Computed values

At the TM level, Mn2Se4Si in Cmmm, no. 65 (remark: doubtful: it includes the strain energy of another functional's geometry) shows a formation energy of -0.4 eV per atom.
According to DFT (r2SCAN), Au2ZnSiTe4 in I-4 has a formation energy of -0.2 eV per atom.
At the r²SCAN-L level, Ta3Zr3CN2 in P3m1 shows a formation energy of -1.0 eV per atom.
According to BLYP, Ge11Sn5 in P3m1 (remark: doubtful: it includes the strain energy of another functional's geometry) has a formation energy of 0.1 eV per atom.
According to optPBE-vdW, CN2NbTi2 in Imm2, no. 44 has a formation energy of -1.4 eV per atom.
According to N12, Pd2Zr in I4/mmm, no. 139 has a formation energy of -0.7 eV per atom.
At the r²SCAN+D3(BJ)-ATM level, BeMg3Te4 in P-43m, no. 215 shows a formation energy of -0.9 eV per atom.
At the LAK level, Sr4Ga6O12Te in I-43m (remark: doubtful: it includes the strain energy of another functional's geometry) shows a formation energy of -2.5 eV per atom.
At the hybrid DFT (HSE06) level, Nb3Ru in Fm-3m, no. 225 (remark: doubtful: it includes the strain energy of another functional's geometry) shows a formation energy of -0.3 eV per atom.
According to hybrid DFT (HSE06), Hf2In3Ir3Mg3Zr in Imm2, no. 44 has a formation energy of -0.6 eV per atom.
According to DFT (r2SCAN), C3MoSiTi in P3m1, no. 156 has a formation energy of 0.0 eV per atom.
At the rSCAN level, Ag2Cu3In in P-62m, no. 189 (remark: doubtful: it includes the strain energy of another functional's geometry) shows a formation energy of 0.1 eV per atom.
At the hybrid DFT (HSE06) level, CuMgP in F-43m, no. 216 (remark: doubtful: it includes the strain energy of another functional's geometry) shows a formation energy of -0.5 eV per atom.
According to DFT (LDA), Nb2Mn3Si in R-3m (remark: doubtful: it includes the strain energy of another functional's geometry) has a formation energy of -0.4 eV per atom.
At the DFT (r2SCAN) level, Pt2RhTi3 in P4/mmm, no. 123 shows a formation energy of -0.9 eV per atom.
According to hybrid DFT (HSE06), CdIrNiPb in F-43m has a formation energy of 0.2 eV per atom.
According to vdW-DF-C09, NaBaSb in F-43m has a formation energy of -0.8 eV per atom.
According to hybrid DFT (HSE06), Al2Ga3PSb4 in R3m, no. 160 has a formation energy of -0.3 eV per atom.
According to optB88-vdW, Br3HgLi in C2/m, no. 12 has a formation energy of -1.3 eV per atom.
At the hybrid DFT (HSE06) level, AlO2Pd in R-3m, no. 166 shows a formation energy of -2.1 eV per atom.
At the DFT (LDA) level, CoGa2Se4 in I-42m, no. 121 (remark: doubtful: it includes the strain energy of another functional's geometry) shows a formation energy of -0.3 eV per atom.
According to HSE06+D3(BJ), Cl3H3S2SeZr3 in Cm, no. 8 has a formation energy of -1.5 eV per atom.
According to PET-MAD-S 1.6 (machine-learned potential), InAl3Sb2As2 in P3m1 has a formation energy of -0.3 eV per atom.
At the WC level, Hf2SnO6 in P-31m shows a formation energy of -2.8 eV per atom.